Simulation summary

1. Cr2MnSiSe6 (space group R3): HSE06 (remark: doubtful: it includes the strain energy of another functional's geometry) E_f -0.67 eV/atom
2. Al5Co2Sc (space group I4/mmm): N12 E_f -0.54 eV/atom
3. Ir2FeV (space group Pmmm): r2SCAN (remark: doubtful) E_f -0.39 eV/atom
4. Ni2Ti3Si3Ge (space group Cm): HSE06 E_f -0.68 eV/atom
5. Au4Pd (space group Immm): r2SCAN E_f -0.07 eV/atom
6. Ti2NiAl3 (space group R-3m): MACE-MPA-0 (machine-learned potential) E_f -0.51 eV/atom
7. Sn3Ti5 (space group P6_3/mcm): SOGGA E_f -0.47 eV/atom
8. Pd2ZrZn (space group P6_3/mmc): r2SCAN+SOC E_f -0.68 eV/atom
9. Cu4Ag2Ni (space group R3m): r2SCAN E_f 0.14 eV/atom
10. Pd3Ga2 (space group P-3m1): RPA@r2SCAN E_f -0.54 eV/atom
11. CdZn7S7Se (space group P3m1): PET-MAD-S 1.6 (machine-learned potential) E_f -0.96 eV/atom
12. PbZn2Se2Te (space group Immm): r2SCAN E_f -0.42 eV/atom
13. Al2AuPtLa (space group P4/nmm): LDA (remark: doubtful: it includes the strain energy of another functional's geometry) E_f -0.96 eV/atom
14. Ca6Eu (space group R-3): PET-OMat-S (machine-learned potential) E_f 0.02 eV/atom
15. Ni3La2 (space group P-3m1): MS-B86bl E_f -0.23 eV/atom
16. In2PbFeCl6 (space group R-3): r2SCAN E_f -1.07 eV/atom